Computed values

compound & symmetry & case & method & remark & formation energy [eV] \\
\hline
Hf2Ti2VN5 & R-3m & neutral N vacancy (next to 3 Ti and 3 V), 40-atom cell, from the pure elements & PET-OMAD-S (machine-learned potential) & - & 1.97 \\
NaLuRuH$_6$ & F$\bar{4}$3m & neutral He$_{i}$, supercell size: 36 atoms, reference: pure elements & MS-PBEl & - & 1.42 \\
Zr$_5$Ru$_6$Al & Immm & neutral V$_{Zr}$ (site 1 of 3), supercell size: 24 atoms, reference: pure elements & MS0 & doubtful: it includes the strain energy of another functional's geometry & 5.36 \\
NaIrPb2O6 & R3 & neutral Na vacancy, 40-atom cell, from the pure elements & r2SCAN+SOC & doubtful: it includes the strain energy of another functional's geometry & 3.57 \\
Au$_6$Cu$_2$Ga & C2/m & neutral V$_{Cu}$, supercell size: 36 atoms, reference: pure elements & HSE06 & doubtful: it includes the strain energy of another functional's geometry & 0.49 \\
B3 K1 O6 Zn1 & P$\bar{1}$, no. 2 & neutral Zn$_\text{i}$ defect, 44-atom supercell, elemental reference states & HSE06 & - & 2.54 \\
La$_4$SbTe$_7$ & P$\bar{4}$m2 & neutral V$_{Te}$ (site 5 of 5), supercell size: 24 atoms, reference: pure elements & SevenNet-0 (machine-learned potential) & - & 2.49 \\
Hf$_4$CuZn$_3$ & P4/mmm & neutral Hf$_{Cu}$, supercell size: 32 atoms, reference: pure elements & PBEsol & - & 0.98 \\
NbPd$_9$Ag$_2$ & P4/mmm & neutral Ag$_{Pd}$ (site 2 of 4), supercell size: 24 atoms, reference: pure elements & TM & doubtful: it includes the strain energy of another functional's geometry & -0.14 \\
La2MnAu3Ge4 & P-4m2 & neutral Ge vacancy (site 3 of 3), 30-atom cell, from the pure elements & HSE06 & doubtful: it includes the strain energy of another functional's geometry & 1.56 \\
W$_3$MoSeTe$_7$ & P3m1 & neutral Se$_{W}$ (site 1 of 3), supercell size: 36 atoms, reference: pure elements & OFR2 & doubtful: it includes the strain energy of another functional's geometry & 2.81 \\
In$_5$Ga$_2$AsSb$_6$ & Cm & neutral V$_{Ga}$ (next to 1 As and 3 Sb), supercell size: 42 atoms, reference: pure elements & HSE06 & doubtful: it includes the strain energy of another functional's geometry & 3.29 \\
Zn$_8$S$_5$Se$_2$Te & P3m1 & neutral Te$_{Zn}$ (site 5 of 8), supercell size: 48 atoms, reference: pure elements & HSE06 & doubtful: it includes the strain energy of another functional's geometry & 4.15 \\
Zr$_5$Ru & P4/mmm & neutral V$_{Zr}$ (site 1 of 3), 24-atom supercell, Zr-rich conditions & PET-OMat-S (machine-learned potential) & - & 1.88 \\
Ti$_5$Pt$_3$ & Cmmm & neutral V$_{Ti}$ (site 1 of 3), 32-atom supercell, Pt-rich conditions & r²SCAN & - & 1.02 \\
RhNi & I41/amd & neutral Ni vacancy, 36-atom cell, Rh-rich & HSE06 & doubtful: it includes the strain energy of another functional's geometry & 1.59 \\